First-principles data

Task: estimate the HISS result for the (110) face of O8Sn3Sr2 (C2/m, #12) (11.1 Å thick film).
Answer: ionization potential 7.11 eV

Q: What does GGA-PBEsol give for the (100) surface of LaAuO3 (P21/m) (15.3 Å film)?
A: The ionization potential is 4.23 eV.

Q: What does GGA-PBEsol give for the (101) surface of RbSrSb (P4/nmm) (9.3 Å film)?
A: The ionization potential is 2.80 eV.

Q: What does rVV10 give for a nanosheet of As2S2Se (P21/c, #14) (2-layer)?
A: The ionization potential is 5.65 eV.

Q: What does HSE06 hybrid DFT give for the (001) face of AgPRb2S4 (P-1, #2) (10.1 Å thick film)?
A: The ionization potential is 4.68 eV.

Q: What does MS-PBEl give for the (100) face of BiO5RbSr2 (Immm, #71) (8.5 Å thick film)?
A: The ionization potential is 4.06 eV.

Q: What does SOGGA give for the (100) face of O3RuTi (P21/m, #11) (10.4 Å thick film)?
A: The ionization potential is 5.46 eV.

Q: What does HISS give for the (110) face of GeIn2Te (I-42d, #122) (4.5 Å thick film)?
A: The ionization potential is 5.50 eV.